Simulation summary

We ran r2SCAN+U on RuV2O5 (space group C2) and found that its cell volume per atom is 10.3 Å³ per atom.

We ran r2SCAN+rVV10 on rucklidgeite (PbBi2Te4) and found that its cell volume per atom is 34.6 Å³ per atom.

When RhPtInSb (space group #31) is calculated with r2SCAN+rVV10, the cell volume per atom is 19.0 Å³ per atom.

When Fe3N2S (space group #44) is calculated with r²SCAN, the cell volume per atom is 12.9 Å³ per atom.

When B2O2S (space group #155) is calculated with r2SCAN+rVV10, the cell volume per atom is 16.8 Å³ per atom.

When BaGeO2(SO4) (space group #2) is calculated with r²SCAN, the cell volume per atom is 14.5 Å³ per atom.

We ran r²SCAN on YCrMoN4 (space group #62) and found that its cell volume per atom is 13.2 Å³ per atom.

We ran r²SCAN on HfMoCo4ZnAl (space group #123) and found that its cell volume per atom is 13.1 Å³ per atom.